With r2SCAN+rVV10 with HSE06 band edges, we obtain for hexagonal BN(0001) on top of cubic BaSnO3(110), fit 2 a valence offset (film less substrate) of 1.98 eV and a conduction offset (film less substrate) of 4.91 eV.
Calculations on cubic PbSe(110) with an orthorhombic MoO3(100) overlayer with r2SCAN+rVV10 yield a work of separation of 0.419 J/m², a shortest distance across of 2.71 Å and an interface dipole of 2.17 eV.
With r2SCAN+rVV10, we obtain for monoclinic SrBi2O4(100) with an orthorhombic Au2O3(010) overlayer a work of separation of 1.15 J/m², a shortest distance across of 2.01 Å and an interface dipole of 2.79 eV.
Calculations on monoclinic Ba2Bi2O5(100) with a monoclinic ZrSe3(101) overlayer with r2SCAN+rVV10 yield a work of separation of 0.447 J/m², a shortest distance across of 1.90 Å and an interface dipole of 1.71 eV.
Calculations on the Pt3Sn(111)/1L MoTe2 contact with r2SCAN+rVV10 yield a unrelaxed work of separation of 1.12 J/m², a spacing of 2.73 Å, a work function of the contact of 5.26 eV and a change of vacuum level on adding the sheet of -0.945 eV.
Calculations on I41md NbAs(101) on P63/mmc Nb4AlC3(0001) with r2SCAN+rVV10 yield a work of separation of 3.71 J/m², a shortest distance across of 2.47 Å and a contact potential of -0.0717 eV.
Calculations on kesterite-type Cu2ZnSnS4(100) on top of cubic SrTiO3(100) with r2SCAN+rVV10 with HSE06 band edges yield a valence offset (film less substrate) of 2.43 eV and a conduction offset (film less substrate) of 0.424 eV.
Calculations on orthorhombic CaCl2(110) with a tetragonal InGaP2(100) [zincblende (110)] overlayer with r2SCAN+rVV10 yield a work of separation of 0.454 J/m², a shortest distance across of 2.43 Å and an interface dipole of -0.202 eV.
With r2SCAN+rVV10, we obtain for Pt(111)/In2O3(110) (bixbyite type) a spacing of 2.00 Å.
With r2SCAN+rVV10 with HSE06 band edges, we obtain for cubic CdS(110) on top of cubic InAs(110) a valence offset (film less substrate) of -1.31 eV and a conduction offset (film less substrate) of 0.505 eV.
With r2SCAN+rVV10, we obtain for orthorhombic SrZnO2(001) with a hexagonal InGaO3(10-10) overlayer, fit 3 a work of separation of 1.72 J/m², a shortest distance across of 1.83 Å and an interface dipole of 0.612 eV.
With HSE06 with spin–orbit coupling, we obtain for the AlN–Al0.8125In0.1875N heterointerface, (0001) orientation, at the in-plane lattice constant of AlN an electron barrier from the first layer into the second of -1.28 eV, a theoretical first layer's gap of 5.64 eV and a theoretical second layer's gap of 3.61 eV.
With r2SCAN+rVV10, we obtain for P-3m1 Co2AlSi2(01-11) on Pbcm PbO(100) a shortest distance across of 2.89 Å and an interface dipole of 0.724 eV.
With r2SCAN+rVV10 with HSE06 band edges, we obtain for cubic BaZrO3(100) on top of tetragonal PdS(001) a valence offset (film less substrate) of -1.23 eV and a conduction offset (film less substrate) of 2.57 eV.
Calculations on the Ti(10-10)/1L WSe2 contact with r2SCAN+rVV10 (remark: the sheet didn't stay whole) yield a unrelaxed work of separation of 2.14 J/m², a work function of the contact of 3.97 eV and a change of vacuum level on adding the sheet of 0.373 eV.
Calculations on orthorhombic Ca2Si(100) with a tetragonal BaZrN2(001) overlayer with r2SCAN+rVV10 yield a work of separation of 1.22 J/m², a shortest distance across of 2.29 Å and an interface dipole of -1.44 eV.
With r2SCAN+rVV10, we obtain for MoSe2 on MoS2 a binding energy of 17.5 meV/Å², a spacing of 3.48 Å and an interface dipole of -0.0269 eV.
With r²SCAN, we obtain for Sc solute in Ni at 600 K a free energy of segregation to grain boundaries of -0.919 eV, a segregation energy at the deepest site of -1.04 eV and a volume added per dissolved atom of 7.51 Å³.
Calculations on cubic Si(111) with an orthorhombic Ca2Ge(100) overlayer with r2SCAN+rVV10 yield a shortest distance across of 2.57 Å.
Calculations on P63/mmc MnTe(0001) on F-43m ZnSe(111)B, fit 2 with r2SCAN+rVV10 with HSE06 band edges yield a valence offset (film less substrate) of -0.496 eV and a conduction offset (film less substrate) of -1.77 eV.
With r2SCAN+rVV10, we obtain for I4/mmm TiAl3(112) on Ima2 Ca2Ga2O5(010) a shortest distance across of 1.85 Å and an interface dipole of 0.681 eV.
With r2SCAN+rVV10, we obtain for Cu(111)/antifluorite-structured Li2O(111) (remark: this method failed a lab check: a work of adhesion's change between two substrates) a work of separation of 0.620 J/m², a work of adhesion (at most twice the metal's surface energy) of 0.618 J/m² and a contact angle of 132 degrees.
With r2SCAN with HSE06 band edges, we obtain for NiSi2 in contact with InP(001) (remark: this method failed a lab check: a barrier's change between two contacts on one III–V crystal; this method failed a lab check: a barrier's change between two nitrides or other such compounds on Si or Ge) an electron barrier of 0.426 eV and a hole barrier of 0.910 eV.
With r²SCAN, we obtain for the amorphous SiO2/HfO2 interface modified by an oxide layer of 75 at.% P and 25 at.% Ge on a cation basis (remark: a learned potential made the glass) an added thickness of 3.63 Å and an energy per cation from its crystalline oxide of -0.499 eV.
With r2SCAN+rVV10 with HSE06 band edges, we obtain for the cubic TiN(100)/cubic InSb(100) interface (remark: this method failed a lab check: a barrier's change between two metals on one substrate) an electron barrier of -0.190 eV and a hole barrier of 0.407 eV.
Calculations on PtGe on BAs(110) with r²SCAN yield an interface energy of 1.15 J/m².
With r2SCAN+rVV10 with HSE06 band edges, we obtain for cubic PbSe(110) on top of monoclinic TiS3(001) a valence offset (film less substrate) of 0.718 eV and a conduction offset (film less substrate) of -0.0576 eV.
With r2SCAN+rVV10, we obtain for orthorhombic Cu3Sn(001) with a body-centered cubic Na(110) overlayer, fit 3 a work of separation of 1.20 J/m², a shortest distance across of 2.70 Å and a contact potential of -1.73 eV.
Calculations on rhombohedral NiS(11-20) with a B1 HoS(100) overlayer with r2SCAN+rVV10 yield a work of separation of 2.20 J/m², a shortest distance across of 2.56 Å and a contact potential of -3.11 eV.
With r2SCAN+rVV10 with HSE06 band edges, we obtain for Pca21 Bi2MoO6(120) on I-42d CuInS2(103) a valence offset (film less substrate) of -2.39 eV and a conduction offset (film less substrate) of -0.530 eV.
Calculations on TiW4(310) surface (C2/m) with r²SCAN yield a surface energy of 3.45 J/m².
Calculations on cubic ZrIr3(111) with a hexagonal Mg(0001) overlayer with r2SCAN+rVV10 yield a work of separation of 3.00 J/m², a shortest distance across of 2.54 Å and a contact potential of -0.900 eV.